Computed values

compound & theory & remark & result \\
\hline
amorphous Si75La25 oxynitride with 67% N & r2SCAN+rVV10 & a learned potential made the glass & density 4.101 g/cm³; Young's modulus 146 GPa; mean coordination of the cations 4.77; mean bond length 2.049 Å; formation energy -1.88 eV/atom \\
melt-quenched amorphous Al22.8La16.5Ba5.4O37.7N17.7 & r2SCAN+rVV10 & a learned potential made the glass & density 4.873 g/cm³; Young's modulus 91.2 GPa; mean coordination of the cations 5.17; mean bond length 2.284 Å; formation energy -2.71 eV/atom \\
melt-quenched amorphous Zn-Ga-Sn-Ge-O (cation ratio Zn:Ga:Sn:Ge = 36:32:25:7) & r2SCAN meta-GGA & a learned potential made the glass & static dielectric constant 12.8 \\
melt-quenched amorphous Si36.2Ca4.5O24.3N35 & r2SCAN+rVV10 & a learned potential made the glass & density 2.855 g/cm³; Young's modulus 164 GPa; mean coordination of the cations 4.20; mean bond length 1.821 Å; formation energy -1.82 eV/atom \\
melt-quenched amorphous Hf-doped La2O3 (17 cation % Hf) & r2SCAN+rVV10 & a learned potential made the glass & density 6.831 g/cm³; Young's modulus 88.1 GPa; mean coordination of the cations 6.50; mean bond length 2.408 Å; formation energy -3.71 eV/atom \\
melt-quenched amorphous antimony-tellurium-selenium (13 at.% Sb, 82 at.% Te and 5 at.% Se) & r2SCAN with HSE06's shift & a learned potential made the glass & refractive index at 1550 nm 4.938 \\
melt-quenched amorphous Zn-Sn-In-Hf-O (cation ratio Zn:Sn:In:Hf = 50:21:20:9) & r2SCAN+rVV10 & a learned potential made the glass & density 6.552 g/cm³; Young's modulus 109 GPa; mean coordination of the cations 5.02; mean bond length 2.060 Å; formation energy -1.89 eV/atom \\
melt-quenched amorphous ZTO (Sn:Zn = 72:28) & r2SCAN with HSE06's shift & a learned potential made the glass & refractive index at 633 nm 2.085 \\